Calculated properties

When GaBiS3 (P2_1/m, monoclinic) is calculated with PBEsol, the mean atomic volume is 23.3 A^3/atom.
We ran TPSS on LaYAgMg (P4mm, tetragonal) and found that its DOS within ~0.2 eV of EF is 1.055 states/eV per atom and its ⟨vF⟩ is 2.452 10⁵ m/s.